First-principles data

[DFT-HSE06] monoclinic In2TiF6 (space group No. 12), (010) slab, 3.8 Å thin film: calculated lowest direct bandgap = 3.707 eV
[DFT-PBEsol] hexagonal Co2Sn3 (space group No. 194): minimum optical phonon frequency ω_min at the Γ point (imaginary modes negative) = 75.00 cm⁻¹
[vdW-DF-cx] tetragonal KRh2P2 (space group No. 139), (101) slab, 3.7 Å thin film: E_vac − EF = 4.10 eV
[MS-B86bl] SrTaNO2 (space group I4cm): E_f = -2.23 eV/atom
[DFT-r2SCAN] AgAu3Al4O8 (space group Imm2) (remark: doubtful): hole effective mass mh* harmonically averaged over directions = 0.481 m₀
[DFT-PBEsol] In2GaN3 (space group P-3m1), (10-10) surface, 11.0 Å film: E_surf = 1.94 J/m2
[SevenNet-l3i5 (machine-learned potential)] Co8Fe5RuNi2 (space group Fmm2): atomic volume = 11.1 Å³/atom
[DFT-PBEsol] monoclinic Ba5Ga2Bi5 (space group No. 12), (110) slab, 9.0 Å thin film: average DOS within approximately ±0.2 eV of the Fermi level = 0.353 states/eV per atom
[DFT-PBEsol] orthorhombic RhPt3In (space group No. 63), (001) slab, 5.9 Å thin film: E_surf = 1.98 J/m2
[DFT-r2SCAN] tetragonal Ta4N5 (space group No. 87), Ta-site Sb, 25% Sb substitution: lattice parameter a = 7.110 Å, length of lattice vector c = 4.242 Å, average distance from the impurity site to the 6 nearest atoms = 2.163 Å, volume change per atom = 6.616 %
[PET-MAD-S 1.6 (machine-learned potential)] orthorhombic ordered Ta0.5Nb1.5Au (space group No. 74): atomic volume = 17.8 Å³/atom
[DFT-HSE06] rhombohedral CaHgBr2 (space group No. 166), (11-20) slab, 6.2 Å thin film: calculated electronic band gap = 3.64 eV